Computed values

1. RhGaSb in F-43m: DFT (r2SCAN) shear modulus 25.3 GPa, Young's modulus 71.0 GPa, Poisson ratio 0.40, density 8.50 g/cm³, hydrostatic bulk modulus 124 GPa, universal anisotropy index 0.02
2. MoCsBr6 in #15: r²SCAN+U+rVV10 shear modulus 8.2 GPa, Young's modulus 20.9 GPa, Poisson ratio 0.27, density 4.65 g/cm³, hydrostatic bulk modulus 15.4 GPa, universal anisotropy index 0.15
3. Ag2Rh2La3Si4 in #71: DFT (r2SCAN) shear modulus 53.0 GPa, Young's modulus 136 GPa, Poisson ratio 0.29, density 6.96 g/cm³, hydrostatic bulk modulus 106 GPa, universal anisotropy index 0.25
4. VSb3(PO4)6 in R3: r²SCAN+U shear modulus 49.0 GPa, Young's modulus 120 GPa, Poisson ratio 0.22, density 3.68 g/cm³, hydrostatic bulk modulus 71.1 GPa, universal anisotropy index 0.47
5. (C4H6O2N2)(C2H2O4)·2H2O in #2: r²SCAN+rVV10 shear modulus 8.0 GPa, Young's modulus 21.4 GPa, Poisson ratio 0.33, density 1.67 g/cm³, hydrostatic bulk modulus 16.9 GPa, universal anisotropy index 6.5
6. Bi4In2MgBa2 in #12: r²SCAN+rVV10 shear modulus 14.8 GPa, Young's modulus 38.7 GPa, Poisson ratio 0.31, density 7.55 g/cm³, hydrostatic bulk modulus 32.6 GPa, universal anisotropy index 1.1
7. Ga2PtLa2 in #12: DFT (r2SCAN) shear modulus 19.8 GPa, Young's modulus 53.9 GPa, Poisson ratio 0.36, density 8.10 g/cm³, hydrostatic bulk modulus 61.0 GPa, universal anisotropy index 1.2
8. Al4IrCo3 in #123: DFT (r2SCAN) shear modulus 133 GPa, Young's modulus 326 GPa, Poisson ratio 0.23, density 8.30 g/cm³, hydrostatic bulk modulus 200 GPa, universal anisotropy index 0.16
9. RhNb4Ta4 in #139: DFT (r2SCAN) shear modulus 63.4 GPa, Young's modulus 172 GPa, Poisson ratio 0.36, density 12.7 g/cm³, hydrostatic bulk modulus 205 GPa, universal anisotropy index 0.10
10. 51R-SiC in R3m: DFT (r2SCAN) shear modulus 202 GPa, Young's modulus 468 GPa, Poisson ratio 0.16, density 3.22 g/cm³, hydrostatic bulk modulus 228 GPa, universal anisotropy index 0.12; vs experimental value: density 3.218 g/cm³ (51R, 300 K); SiC (6H, P63mc): Young's modulus 450 GPa (approximate value); SiC (phase not stated): Poisson's ratio 0.19 (ceramic, sintered); SiC (α, P63mc): shear modulus 177 GPa (ceramic, sintered); SiC (β (cubic), F-43m): bulk modulus 224 GPa
11. C7H5KO5S in #2: r²SCAN+rVV10 shear modulus 8.5 GPa, Young's modulus 22.6 GPa, Poisson ratio 0.33, density 1.93 g/cm³, hydrostatic bulk modulus 15.0 GPa, universal anisotropy index 10
12. copper thiogallate in #31: DFT (r2SCAN) shear modulus 35.0 GPa, Young's modulus 91.3 GPa, Poisson ratio 0.31, density 4.36 g/cm³, hydrostatic bulk modulus 78.2 GPa, universal anisotropy index 0.82; vs experimental value: CuGaS2 (chalcopyrite, I-42d): density 4.35 g/cm³, bulk modulus 94 GPa
13. In5RhSc in #123: DFT (r2SCAN) shear modulus 35.3 GPa, Young's modulus 92.9 GPa, Poisson ratio 0.31, density 7.86 g/cm³, hydrostatic bulk modulus 83.1 GPa, universal anisotropy index 0.16
14. TiNi5Zn4 in P4/mmm: DFT (r2SCAN) shear modulus 60.0 GPa, Young's modulus 161 GPa, Poisson ratio 0.34, density 8.42 g/cm³, hydrostatic bulk modulus 169 GPa, universal anisotropy index 3.7
15. Sn3Te2Se in #15: r²SCAN+rVV10 shear modulus 29.2 GPa, Young's modulus 72.8 GPa, Poisson ratio 0.25, density 6.36 g/cm³, hydrostatic bulk modulus 48.2 GPa, universal anisotropy index 2.8
16. Ba7Ca5 in Cmmm: DFT (r2SCAN) shear modulus 4.7 GPa, Young's modulus 12.3 GPa, Poisson ratio 0.30, density 2.89 g/cm³, hydrostatic bulk modulus 10.5 GPa, universal anisotropy index 12